Simulation summary

r2SCAN+rVV10 run on adsorbed tantalum cluster of 2 atoms on single-layer MoS2, lowest-energy 3D or upright configuration (remark: the heaped form may be barely stable, or a saddle) finished: shortest Ta-Ta distance within the cluster = 2.38 Å, shortest distance to a surface S atom = 2.33 Å, net Bader charge on the cluster = 1.10 e, net Hirshfeld spin moment on the cluster = 1.4 μB, adhesion energy against the free cluster frozen in this shape (positive if bound) = 2.53 eV